Simulation summary

We ran r2SCAN on Fe2CuAl2 (space group R-3m) and found that its nearest-neighbour Fe–Fe distance is 2.46 Å and its nearest-neighbour Cu–Al distance is 2.50 Å. When Cu3GeTe4 (space group Pmn21) is calculated with r2SCAN+rVV10, the nearest-neighbour Cu–Te distance is 2.52 Å and the nearest-neighbour Ge–Te distance is 2.62 Å. When tetragonal Ti9Ni2Ru18B8 (space group P4/mbm) is calculated with r2SCAN, the nearest-neighbour Ru–B distance is 2.15 Å, the nearest-neighbour Ni–Ni distance is 2.41 Å, the nearest-neighbour Ti–Ru distance is 2.54 Å and the nearest-neighbour Ti–B distance is 2.63 Å. We ran r2SCAN on CuRhIrS4 (space group Imma) and found that its nearest-neighbour Cu–S distance is 2.28 Å, its nearest-neighbour Ir–S distance is 2.36 Å and its nearest-neighbour Rh–S distance is 2.37 Å. When tetragonal YAg6Si2 (space group P4/mmm) is calculated with r2SCAN, the nearest-neighbour Si–Si distance is 2.28 Å, the nearest-neighbour Ag–Si distance is 2.56 Å, the nearest-neighbour Ag–Ag distance is 2.92 Å and the nearest-neighbour Y–Si distance is 3.14 Å. When NaLiNpS3 (space group P21/m) is calculated with r2SCAN, the nearest-neighbour Li–S distance is 2.56 Å, the nearest-neighbour Np–S distance is 2.58 Å and the nearest-neighbour Na–S distance is 2.81 Å. When K4OBrCl (space group Cmcm) is calculated with r2SCAN+rVV10, the nearest-neighbour K–O distance is 2.52 Å, the nearest-neighbour K–Cl distance is 3.19 Å and the nearest-neighbour K–Br distance is 3.23 Å. We ran r2SCAN+rVV10 on BaZnBi2 (space group I4/mmm) and found that its nearest-neighbour Zn–Bi distance is 2.84 Å, its nearest-neighbour Bi–Bi distance is 3.26 Å and its nearest-neighbour Ba–Bi distance is 3.56 Å. We ran r2SCAN+U on monoclinic K3Ag2PuBr9 (space group C2/m) and found that its nearest-neighbour Ag–Br distance is 2.67 Å, its nearest-neighbour Pu–Br distance is 2.80 Å and its nearest-neighbour K–Br distance is 3.37 Å. When monoclinic Re3S4Cl (space group P21/c) is calculated with r2SCAN, the nearest-neighbour Re–S distance is 2.38 Å and the nearest-neighbour Re–Cl distance is 2.47 Å. When monoclinic Na2PbPuCl8 (space group P2/m) is calculated with r2SCAN+U, the nearest-neighbour Pu–Cl distance is 2.60 Å, the nearest-neighbour Na–Cl distance is 2.70 Å and the nearest-neighbour Pb–Cl distance is 2.77 Å. We ran r2SCAN on RbKBiO3 (space group C2/c) and found that its nearest-neighbour Bi–O distance is 2.07 Å, its nearest-neighbour K–O distance is 2.55 Å and its nearest-neighbour Rb–O distance is 3.13 Å. We ran r2SCAN on monoclinic Sc4BiAsTe2 (space group P2/m) and found that its nearest-neighbour Sc–As distance is 2.72 Å, its nearest-neighbour Sc–Bi distance is 2.91 Å and its nearest-neighbour Sc–Te distance is 2.92 Å. We ran r2SCAN+rVV10 on Ca2PbMgTe4 (space group P2/m) and found that its nearest-neighbour Mg–Te distance is 3.06 Å, its nearest-neighbour Ca–Te distance is 3.12 Å and its nearest-neighbour Pb–Te distance is 3.18 Å. When Na2NiSe2 (space group Cmc21) is calculated with r2SCAN, the nearest-neighbour Ni–Se distance is 2.35 Å and the nearest-neighbour Na–Se distance is 2.93 Å. When monoclinic CsEu(NH2)3 (space group C2/c) is calculated with r2SCAN, the nearest-neighbour N–H distance is 1.02 Å, the nearest-neighbour Eu–N distance is 2.60 Å and the nearest-neighbour Cs–N distance is 3.25 Å. When triclinic KMn8O16 (space group P-1) is calculated with r2SCAN+U, the nearest-neighbour Mn–O distance is 1.88 Å and the nearest-neighbour K–O distance is 2.87 Å. When monoclinic HoSbO4 (space group P21/c) is calculated with r2SCAN, the nearest-neighbour Sb–O distance is 1.94 Å and the nearest-neighbour Ho–O distance is 2.20 Å. We ran r2SCAN on trigonal Ca2Mg12Al7 (space group P-3) and found that its nearest-neighbour Mg–Al distance is 2.86 Å and its nearest-neighbour Ca–Al distance is 3.27 Å. We ran r2SCAN+U+rVV10 on tetragonal LiFeBr4 (space group I-4) and found that its nearest-neighbour Fe–Br distance is 2.36 Å and its nearest-neighbour Li–Br distance is 2.52 Å. When orthorhombic La3NiAu3 (space group Imm2) is calculated with r2SCAN, the nearest-neighbour Ni–Au distance is 2.50 Å, the nearest-neighbour La–Ni distance is 2.79 Å, the nearest-neighbour Au–Au distance is 2.95 Å and the nearest-neighbour La–Au distance is 3.12 Å. When orthorhombic Ni2PtNpO8 (space group Cmmm) is calculated with r2SCAN+U, the nearest-neighbour Pt–O distance is 1.92 Å, the nearest-neighbour Ni–O distance is 1.98 Å and the nearest-neighbour Np–O distance is 1.98 Å. We ran r2SCAN+U on PmCrWO6 (space group P-31c) and found that its nearest-neighbour W–O distance is 1.92 Å, its nearest-neighbour Cr–O distance is 1.98 Å and its nearest-neighbour Pm–O distance is 2.38 Å. When monoclinic KLi3O2 (space group P21/c) is calculated with r2SCAN, the nearest-neighbour Li–O distance is 1.83 Å and the nearest-neighbour K–Li distance is 2.63 Å. We ran r2SCAN+rVV10 on LaBi3Te6 (space group P21/m) and found that its nearest-neighbour Bi–Te distance is 2.97 Å and its nearest-neighbour La–Te distance is 3.26 Å. When monoclinic ZrTi2NiPd3As4 (space group Pm) is calculated with r2SCAN, the nearest-neighbour Ni–As distance is 2.39 Å, the nearest-neighbour Pd–As distance is 2.44 Å, the nearest-neighbour Zr–As distance is 2.60 Å and the nearest-neighbour Ti–As distance is 2.62 Å. We ran r2SCAN+rVV10 on monoclinic C3H4CdIN3S (space group P21/c) and found that its nearest-neighbour C–H distance is 1.08 Å, its nearest-neighbour C–N distance is 1.31 Å, its nearest-neighbour C–S distance is 1.71 Å, its nearest-neighbour Cd–N distance is 2.23 Å and its nearest-neighbour Cd–I distance is 2.71 Å. When PtPb4 (space group P4/nbm) is calculated with r2SCAN, the nearest-neighbour Pt–Pb distance is 2.92 Å. When monoclinic TbDy2YN4 (space group P2/m) is calculated with r2SCAN, the nearest-neighbour Dy–N distance is 2.44 Å, the nearest-neighbour Y–N distance is 2.45 Å and the nearest-neighbour Tb–N distance is 2.46 Å. We ran r2SCAN on tetragonal Sc2RuPt (space group P4/mmm) and found that its nearest-neighbour Sc–Ru distance is 2.77 Å and its nearest-neighbour Sc–Pt distance is 2.83 Å. When CaZrPd2 (space group P4/mmm) is calculated with r2SCAN, the nearest-neighbour Zr–Pd distance is 2.81 Å and the nearest-neighbour Ca–Pd distance is 3.20 Å. When monoclinic C13H17BrO3 (space group P21) is calculated with r2SCAN+rVV10, the nearest-neighbour H–O distance is 0.97 Å, the nearest-neighbour C–H distance is 1.08 Å, the nearest-neighbour C–C distance is 1.34 Å and the nearest-neighbour C–Br distance is 1.90 Å.